Formula & Case & Method & Remark & Result \\
\hline
amorphous In-Zn oxide (In:Zn = 1:5) & Zn atom (bonded to 4 O; 3.08 Å from the defect) at an O vacancy holding one H (charge -1; as H on metal; the missing O was bonded to 1 In and 3 Zn; nearest metals Zn at 1.6 Å, Zn at 1.9 Å, In at 2.1 Å, Zn at 2.5 Å and Zn at 3.1 Å) & LAK on r2SCAN geometries & such values missed their lab check; a learned potential made the glass; it may ionize in a larger cell; metals trap two of the electrons, and in HSE06 such forms are almost never as stable as charge +1 & quadrupole coupling C_Q of ⁶⁷Zn 19.9 MHz \\
gallium zinc oxide (amorphous, 1 Ga per 2 Zn) & Zn atom (bonded to 3 O; to 4 O without the defect; 2.11 Å from the defect) at an O vacancy holding one H (charge -1; as H on metal; the missing O was bonded to 1 Ga and 3 Zn; nearest metals Zn at 1.3 Å, Ga at 1.7 Å, Zn at 2.0 Å, Zn at 2.1 Å and Zn at 3.2 Å) & LAK on r2SCAN geometries & such values missed their lab check; a learned potential made the glass; it may ionize in a larger cell; metals trap two of the electrons, and in HSE06 such forms are almost never as stable as charge +1 & quadrupole coupling C_Q of ⁶⁷Zn 43.2 MHz \\
amorphous Ga-Zn oxide (Ga:Zn = 1:5) & Zn atom (bonded to 4 O; to 5 O without the defect; 2.48 Å from the defect) at interstitial H (charge -1; as H on metal; nearest metals Zn at 1.6 Å, Zn at 1.7 Å, Zn at 2.5 Å, Zn at 3.0 Å and Ga at 3.0 Å) & r2SCAN meta-GGA & such values missed their lab check; a learned potential made the glass; usually not the lowest form at this charge; includes a lasting rearrangement of the glass; the sign means little, as η is near 1 & quadrupole coupling C_Q of ⁶⁷Zn -11.6 MHz; field-gradient asymmetry η 0.96 \\
indium zinc oxide (amorphous, 1 In per 2 Zn) & Zn atom (bonded to 4 O; to 5 O without the defect; 3.59 Å from the defect) at an O vacancy (charge +2; the missing O was bonded to 2 In and 2 Zn; nearest metals In at 2.4 Å, In at 2.4 Å, Zn at 2.5 Å, Zn at 2.5 Å and Zn at 2.8 Å) & r2SCAN meta-GGA & such values missed their lab check; a learned potential made the glass; includes a lasting rearrangement of the glass & quadrupole coupling C_Q of ⁶⁷Zn 15.7 MHz; field-gradient asymmetry η 0.89 \\
amorphous Ga-Zn oxide (Ga:Zn = 1:1) & Zn atom (bonded to 4 O; 3.70 Å from the defect) at an O vacancy with one H 2.8 Å away (charge -1; as H on metal; the missing O was bonded to 2 Ga and 1 Zn; the metals nearest to the vacant site are Ga at 1.5 Å, Zn at 1.9 Å, Ga at 2.1 Å, Zn at 3.3 Å and Ga at 3.4 Å) & LAK on r2SCAN geometries & such values missed their lab check; a learned potential made the glass; metals trap two of the electrons & quadrupole coupling C_Q of ⁶⁷Zn 24.3 MHz \\